Simulation summary

According to PET-OMAD-S (machine-learned potential), the (100) surface of TiIrAl2 in I-4m2 (5.8 Å film) has a γ_surf of 1.85 J m⁻².
According to DFT (LDA), Mo4Ta5 (110) in No. 139 (6.8 Å thick layer) (remark: doubtful: it includes the strain energy of another functional's geometry) has a γ_surf of 3.23 J m⁻².
According to DFT-HSE06, a neutral Ag-on-Cr antisite defect (Ag_Cr) in Ag7Cr in No. 225 (periodic cell with 32 atoms) has a density of states N(E) averaged over approximately E_F ± 0.4 eV of 0.251 states/eV per atom, a DOS spin polarization near E_F of -5.04 %, a net spin magnetisation per cell of 13.8 μB and a maximum atom-resolved spin moment of 4.279 μB.
At the SG4 level, the (100) surface of In6PSb5 in C2/m (12.9 Å film) shows an E_vac − E_F of 4.42 eV.
According to SCAN+rVV10, In2Mg4N (110) in No. 141 (7.7 Å thick layer) has an E_vac − E_F of 3.76 eV.
According to r2SCAN+SOC, Cu3Ag4 (100) in No. 107 (7.1 Å thick layer) (remark: doubtful: it includes the strain energy of another functional's geometry) has a γ_surf of 1.25 J m⁻².
According to DFT-HSE06, an As substitutional on S (As_S) (site 4 of 4) in GaIn3S4Te2 in No. 8 (substitution level 1/12) has a substitution energy E_sub of 1.85 eV.
At the rVV10 level, a Cl substitutional on S (Cl_S) (site 4 of 4) in W3TaS8 in No. 44 (substitution level 1/16) shows a substitution energy E_sub of -0.23 eV.